Simulation summary

Within r2SCAN, In₄HgP₄S in R3m is found to have a r2SCAN Boltzmann-transport lattice thermal conductivity κl along the best-conducting direction at 300 K of 6.27 W/m-K.

the magnesium cadmium sulfide Mg₅CdS₆ in C2/m was studied in r2SCAN, where its r2SCAN Boltzmann-transport lattice thermal conductivity κl along the best-conducting direction at 300 K equals 4.84 W/m-K.

pyrite-type MgSe₂ in Pa3̄ was studied in r2SCAN, where its r2SCAN Boltzmann-transport lattice thermal conductivity κl along the best-conducting direction at 300 K equals 6.42 W/m-K.

the gallium aluminum arsenide Ga₇AlAs₈ in F4̄3m was studied in r2SCAN, where its r2SCAN Boltzmann-transport lattice thermal conductivity κl along the best-conducting direction at 300 K equals 33.46 W/m-K and its r2SCAN gain in phonon thermal conductivity at 300 K with all elements monoisotopic equals 1.9 %.